DFT results

[GGA-PBEsol] MnFeCo4Ni2 in P3m1, ε_biax = -2% in the (0001) plane: lattice strain Δd/d0 of the (0001) planes = 1.139 %
[GGA-PBEsol] La2PbSnO6 in R-3, ε_biax = -1% in the (0001) plane: lattice strain Δd/d0 of the (0001) planes = 0.802 %
[GGA-PBEsol] ZrTi3N4 in R-3m, ε_biax = +0.8% in the (0001) plane: lattice strain Δd/d0 of the (0001) planes = -0.611 %
[PBE+D3(BJ)] Sb2SSeTe in R3m, +0.75% biaxial strain in the (0001) plane: lattice strain Δd/d0 of the (0001) planes = -0.802 %
[r²SCAN] WAlN2 in P3m1, +1.2% biaxial strain in the (0001) plane: lattice strain Δd/d0 of the (0001) planes = -0.646 %
[GGA-PBE] α-aluminium sulphide in P61, ε_biax = +2% in the (0001) plane: lattice strain Δd/d0 of the (0001) planes = -1.253 %
[GGA-PBE] WMoAl10 in P312, ε_biax = -1% in the (0001) plane: lattice strain Δd/d0 of the (0001) planes = 0.420 %
[GGA-PBEsol] Zn2SSe in P3m1, ε_biax = -4.5% in the (0001) plane: lattice strain Δd/d0 of the (0001) planes = 3.013 %